CrV$_{2}$ZnN in P4/mmm | DFT (PBEsol) (remark: doubtful) | magnetization M 0.07 μ_B/atom
ordered Sb$_{2}$S$_{1.5}$Se$_{1.5}$, 2D sheet, ε$_{biax}$ = +4% in plane | SCAN (remark: doubtful) | valence band maximum below the vacuum level 5.89 eV
MnNi5Ga6 in Immm | PET-OMat-S (machine-learned potential) (remark: not the ground state) | VRH shear modulus G 35.18 GPa | polycrystalline Young's modulus (Hill) 97.40 GPa | Voigt-Reuss-Hill Poisson ratio ν$_{VRH}$ 0.384 | polycrystalline longitudinal elastic wave velocity v$_{l}$ 4.682 km/s | transverse elastic wave velocity in the polycrystal 2.030 km/s | Θ$_{D}$ (elastic) 294.7 K
Rb$_{2}$PtC$_{6}$N$_{6}$ in P-31m | GW (G₀W₀@HSE06) | computed energy gap 9.77 eV
LaLuMn$_{2}$Al$_{6}$ in Fm-3m | MACE-MPA-0 (machine-learned potential) (remark: without LO-TO splitting) | top zone-centre optical mode 449 cm⁻¹
dicobalt nitride in P-31m | DFT (PBEsol) | formation energy -0.08 eV per atom
Hf$_{2}$VRu in P4/mmm | MACE-MPA-0 (machine-learned potential) (remark: not the ground state; without LO-TO splitting) | top zone-centre optical mode 189 cm⁻¹
TlGaF$_{6}$ in R-3 | r2SCAN meta-GGA (remark: doubtful: two programs disagree under PBEsol) | mean nearest-neighbour distance 1.933 angstrom